Simulation summary

Task: estimate the r2SCAN result for a (001)-oriented surface of ZrS2 (Fd-3m, no. 227) (12.9 Å film).
Answer: CBM depth below vacuum 5.25 eV

Q: What does LDA give for the (100) surface of K5H4F (Immm) (7.8 Å film)?
A: The CBM depth below vacuum is 1.09 eV.

Task: estimate the r2SCAN result for a (100)-oriented surface of Cs2CuAuBr6 (I4/mmm, no. 139) (15.1 Å film).
Answer: CBM depth below vacuum 5.27 eV

Task: estimate the r2SCAN result for the (001) surface of tolovkite (IrSbS) (P213) (12.1 Å film).
Answer: CBM depth below vacuum 4.51 eV

Task: estimate the HISS result for a (11-20)-oriented surface of SrNiF6 (R-3m, no. 166) (7.1 Å film).
Answer: CBM depth below vacuum 6.80 eV

Task: estimate the TASK result for a (001)-oriented surface of SrYAgSe3 (P21/m, no. 11) (8.9 Å film).
Answer: CBM depth below vacuum 2.62 eV

Q: What does HSE12s give for the (11-20) surface of KCuSe (P63/mmc) (8.2 Å film)?
A: The CBM depth below vacuum is 2.14 eV.

Task: estimate the HSE06 result for a (010)-oriented surface of InAl2P2As (Cm, no. 8) (6.0 Å film).
Answer: CBM depth below vacuum 4.70 eV

Task: estimate the rVV10 result for a 2D slab of GeO (Pmn21, no. 31) (4 layers).
Answer: CBM depth below vacuum 3.43 eV

Q: What does HSE06 give for a (110)-oriented surface of Rb2PtH6 (Fm-3m, no. 225) (11.9 Å film)?
A: The CBM depth below vacuum is 1.16 eV.

Q: What does HSE06 give for a (010)-oriented surface of Na2PtS2 (Immm, no. 71) (9.9 Å film)?
A: The CBM depth below vacuum is 4.53 eV.

Q: What does r2SCAN give for a (11-20)-oriented surface of YAlCO (R-3m, no. 166) (3.4 Å film)?
A: The CBM depth below vacuum is 1.96 eV.

Q: What does HISS give for the (11-20) surface of BaMgBiH (P3m1) (4.8 Å film)?
A: The CBM depth below vacuum is 2.44 eV.

Task: estimate the PBEsol result for a (010)-oriented surface of CaPb4S5 (Immm, no. 71) (8.8 Å film).
Answer: CBM depth below vacuum 3.33 eV

Q: What does HSE06 give for a (001)-oriented film of AgBS2 (about 9 Å thick (on the ordered crystal's own axes), with O for the outermost S)?
A: The CBM depth below vacuum is 4.02 eV.

Task: estimate the LDA result for a 2D slab of Cu2ZrS3 (P21/m, no. 11) (3 layers).
Answer: CBM depth below vacuum 4.99 eV

Task: estimate the PBEsol result for a (100)-oriented surface of PbSe2 (I4/mcm, no. 140) (12.8 Å film).
Answer: CBM depth below vacuum 4.62 eV

Q: What does sX-LDA give for a 2D slab of HfNAt (Pmmn, no. 59) (2 layers)?
A: The CBM depth below vacuum is 4.32 eV.

Q: What does HSE06 give for a (110)-oriented surface of AuSn4Sb3 (Pmn21, no. 31) (12.0 Å film)?
A: The CBM depth below vacuum is 4.18 eV.

Q: What does r2SCAN give for a (10-10)-oriented surface of Cd3SSeTe (P63mc, no. 186) (11.3 Å film)?
A: The CBM depth below vacuum is 4.25 eV.

Task: estimate the mBEEF result for a (010)-oriented surface of Pb5SSe3Te (Cm, no. 8) (8.7 Å film).
Answer: CBM depth below vacuum 3.54 eV

Q: What does PBEsol give for a (110)-oriented surface of BeGeSb2 (I-42d, no. 122) (8.2 Å film)?
A: The CBM depth below vacuum is 4.55 eV.

Task: estimate the r2SCAN result for the (001) surface of In2BiTe (Cmcm) (12.4 Å film).
Answer: CBM depth below vacuum 4.06 eV

Task: estimate the PBEsol result for a (11-20)-oriented surface of CaAgF3 (R3c, no. 161) (5.9 Å film).
Answer: CBM depth below vacuum 3.30 eV

Q: What does r2SCAN give for the (010) surface of Li2S (Pnma) (9.4 Å film)?
A: The CBM depth below vacuum is 1.54 eV.

Task: estimate the LDA result for a (001)-oriented surface of Ba2Se3 (P-1, no. 2) (19.5 Å film).
Answer: CBM depth below vacuum 2.87 eV

Q: What does MGGAC give for a (010)-oriented surface of Mg3Se2Te (Cc, no. 9) (6.5 Å film)?
A: The CBM depth below vacuum is 2.88 eV.

Q: What does PBEsol give for a neutral Se-on-Sn antisite defect (next to 2 S and 2 Se) in a sheet of Sn3Se3S (28-atom cell) (remark: doubtful)?
A: The CBM depth below vacuum is 4.93 eV.

Q: What does HSE06 give for a 2D slab of CrPS3Te (C2/m, no. 12) (1 layer)?
A: The CBM depth below vacuum is 4.81 eV.

Q: What does r2SCAN give for a neutral vacancy on the Y sublattice in a sheet of YBr3 (32-atom cell)?
A: The CBM depth below vacuum is 6.17 eV.

Q: What does HSE06 give for a (010)-oriented surface of In5N2P3 (Cm, no. 8) (3.9 Å film)?
A: The CBM depth below vacuum is 3.51 eV.

Task: estimate the vdW-DF2 result for a 2D slab of BiSF (Pnma, no. 62) (3 layers).
Answer: CBM depth below vacuum 4.53 eV